DFT results

Crystal	Symmetry	Theory	Undoped conductivity over relaxation time (300 K) [×10¹⁸ per Ω m s]	Undoped conductivity over relaxation time (600 K) [×10¹⁸ per Ω m s]	Undoped conductivity over relaxation time (900 K) [×10¹⁸ per Ω m s]
ZnLaSbO	P4/nmm	HSE06 with spin–orbit coupling	0.0011	0.11	0.68